HfAg₂Cl₆ [P3̄1m], freestanding sheet, 1 ML by mTASK → IP 6.99 eV
ordered AlAs₀.₂₅Sb₀.₇₅ [P3m1], neutral aluminum vacancy (VAl) (site 4 of 4), 72 atoms per supercell by DFT (PBEsol) → calculated highest occupied to lowest unoccupied eigenvalue gap 0.000 eV
Bi₆Sn₃Ce₂La [C2/m] by HSE06 hybrid DFT → D(E) averaged from about 0.4 eV below to about 0.4 eV above E_F 0.696 states/eV per atom
L21 AlFe₂Mn by HSE06 hybrid DFT (remark: not the ground state; doubtful) → D(E) averaged from about 0.4 eV below to about 0.4 eV above E_F 0.222 states/eV per atom, degree of spin polarisation around E_F 89.28 %, maximum spin magnetic moment on a single atom 3.370 μ_B